Computed values

With r²SCAN, we obtain for MgCdO2 (R-3m) a mass density of 6.27 g/cm³, an energy relative to competing phases of 59 meV/atom and an E_coh per atom of 4.17 eV/atom. With r²SCAN, we obtain for MgSi2C2 (P-6m2) a mass density of 3.05 g/cm³, an energy relative to competing phases of 166 meV/atom and an E_coh per atom of 5.33 eV/atom. Calculations on Rb4Mn3ZrO2F10 (P4/mmm) with r²SCAN+rVV10 yield a mass density of 4.58 g/cm³, an energy relative to competing phases of 33 meV/atom and an E_coh per atom of 4.83 eV/atom. With r²SCAN+D4, we obtain for C16H20B2N2 (P21/c) a mass density of 1.23 g/cm³ and an energy relative to competing phases of 304 meV/atom.